{"formula": "HgCd(SCN)₄", "sg": "I4̄", "xc": "r2SCAN", "one-dimensional r.m.s. amplitude of vibration of mercury atoms at 0 K [Å]": 0.048, "one-dimensional r.m.s. amplitude of vibration of cadmium atoms at 0 K [Å]": 0.054, "one-dimensional r.m.s. amplitude of vibration of carbon atoms at 0 K [Å]": 0.075, "one-dimensional r.m.s. amplitude of vibration of nitrogen atoms at 0 K [Å]": 0.091, "one-dimensional r.m.s. amplitude of vibration of sulfur atoms at 0 K [Å]": 0.069}
{"formula": "Ba₂SrCaSe₄", "sg": "P2/m", "xc": "r2SCAN+rVV10", "one-dimensional r.m.s. amplitude of vibration of barium atoms at 0 K [Å]": 0.039, "one-dimensional r.m.s. amplitude of vibration of strontium atoms at 0 K [Å]": 0.043, "one-dimensional r.m.s. amplitude of vibration of calcium atoms at 0 K [Å]": 0.055, "one-dimensional r.m.s. amplitude of vibration of selenium atoms at 0 K [Å]": 0.045}
{"formula": "CaB₆", "sg": "Pm3̄m", "xc": "r2SCAN", "one-dimensional r.m.s. amplitude of vibration of calcium atoms at 0 K [Å]": 0.059, "one-dimensional r.m.s. amplitude of vibration of boron atoms at 0 K [Å]": 0.054}
{"formula": "Sr6Mn5O15", "sg": "R32", "xc": "r2SCAN+U", "one-dimensional r.m.s. amplitude of vibration of strontium atoms at 0 K [Å]": 0.041, "one-dimensional r.m.s. amplitude of vibration of manganese atoms at 0 K [Å]": 0.037, "one-dimensional r.m.s. amplitude of vibration of oxygen atoms at 0 K [Å]": 0.059}
{"formula": "YCuS2", "sg": "P3m1", "xc": "r2SCAN", "one-dimensional r.m.s. amplitude of vibration of yttrium atoms at 0 K [Å]": 0.040, "one-dimensional r.m.s. amplitude of vibration of copper atoms at 0 K [Å]": 0.053, "one-dimensional r.m.s. amplitude of vibration of sulfur atoms at 0 K [Å]": 0.049}
{"formula": "HfZrO4", "sg": "I41md", "xc": "r2SCAN", "one-dimensional r.m.s. amplitude of vibration of hafnium atoms at 0 K [Å]": 0.028, "one-dimensional r.m.s. amplitude of vibration of zirconium atoms at 0 K [Å]": 0.033, "one-dimensional r.m.s. amplitude of vibration of oxygen atoms at 0 K [Å]": 0.055}
{"formula": "alpha-CuNb₂O₆", "xc": "r2SCAN", "one-dimensional r.m.s. amplitude of vibration of copper atoms at 0 K [Å]": 0.042, "one-dimensional r.m.s. amplitude of vibration of niobium atoms at 0 K [Å]": 0.033, "one-dimensional r.m.s. amplitude of vibration of oxygen atoms at 0 K [Å]": 0.055}
{"formula": "MnCoAl2", "sg": "P4/mmm", "xc": "r2SCAN", "one-dimensional r.m.s. amplitude of vibration of manganese atoms at 0 K [Å]": 0.040, "one-dimensional r.m.s. amplitude of vibration of cobalt atoms at 0 K [Å]": 0.038, "one-dimensional r.m.s. amplitude of vibration of aluminum atoms at 0 K [Å]": 0.047}
{"formula": "Sr₂TeI₂", "sg": "P3̄m1", "xc": "r2SCAN+rVV10", "one-dimensional r.m.s. amplitude of vibration of strontium atoms at 0 K [Å]": 0.048, "one-dimensional r.m.s. amplitude of vibration of tellurium atoms at 0 K [Å]": 0.043, "one-dimensional r.m.s. amplitude of vibration of iodine atoms at 0 K [Å]": 0.048}
{"formula": "Cd₂SnSiP₄", "sg": "I4̄", "xc": "r2SCAN", "one-dimensional r.m.s. amplitude of vibration of cadmium atoms at 0 K [Å]": 0.044, "one-dimensional r.m.s. amplitude of vibration of tin atoms at 0 K [Å]": 0.038, "one-dimensional r.m.s. amplitude of vibration of silicon atoms at 0 K [Å]": 0.049, "one-dimensional r.m.s. amplitude of vibration of phosphorus atoms at 0 K [Å]": 0.049}
{"formula": "Zr₃Ni₄Bi₄", "sg": "I4̄2m", "xc": "r2SCAN", "one-dimensional r.m.s. amplitude of vibration of zirconium atoms at 0 K [Å]": 0.035, "one-dimensional r.m.s. amplitude of vibration of nickel atoms at 0 K [Å]": 0.041, "one-dimensional r.m.s. amplitude of vibration of bismuth atoms at 0 K [Å]": 0.030}
{"formula": "Ag₂InGaS₄", "sg": "I4̄", "xc": "r2SCAN", "one-dimensional r.m.s. amplitude of vibration of silver atoms at 0 K [Å]": 0.056, "one-dimensional r.m.s. amplitude of vibration of indium atoms at 0 K [Å]": 0.043, "one-dimensional r.m.s. amplitude of vibration of gallium atoms at 0 K [Å]": 0.045, "one-dimensional r.m.s. amplitude of vibration of sulfur atoms at 0 K [Å]": 0.054}
{"formula": "Ba2ZnGeO", "sg": "P21/m", "xc": "r2SCAN+rVV10", "one-dimensional r.m.s. amplitude of vibration of barium atoms at 0 K [Å]": 0.041, "one-dimensional r.m.s. amplitude of vibration of zinc atoms at 0 K [Å]": 0.046, "one-dimensional r.m.s. amplitude of vibration of germanium atoms at 0 K [Å]": 0.046, "one-dimensional r.m.s. amplitude of vibration of oxygen atoms at 0 K [Å]": 0.073}
{"formula": "In₂AlMoO₆", "sg": "R3", "xc": "r2SCAN+U", "one-dimensional r.m.s. amplitude of vibration of indium atoms at 0 K [Å]": 0.032, "one-dimensional r.m.s. amplitude of vibration of aluminum atoms at 0 K [Å]": 0.043, "one-dimensional r.m.s. amplitude of vibration of molybdenum atoms at 0 K [Å]": 0.030, "one-dimensional r.m.s. amplitude of vibration of oxygen atoms at 0 K [Å]": 0.052}
{"formula": "SrCuScSe₂S", "sg": "Cmcm", "xc": "r2SCAN", "one-dimensional r.m.s. amplitude of vibration of strontium atoms at 0 K [Å]": 0.045, "one-dimensional r.m.s. amplitude of vibration of copper atoms at 0 K [Å]": 0.050, "one-dimensional r.m.s. amplitude of vibration of scandium atoms at 0 K [Å]": 0.048, "one-dimensional r.m.s. amplitude of vibration of selenium atoms at 0 K [Å]": 0.042, "one-dimensional r.m.s. amplitude of vibration of sulfur atoms at 0 K [Å]": 0.049}
{"formula": "SrInF₅", "sg": "C2/c", "xc": "r2SCAN", "one-dimensional r.m.s. amplitude of vibration of strontium atoms at 0 K [Å]": 0.041, "one-dimensional r.m.s. amplitude of vibration of indium atoms at 0 K [Å]": 0.036, "one-dimensional r.m.s. amplitude of vibration of fluorine atoms at 0 K [Å]": 0.076}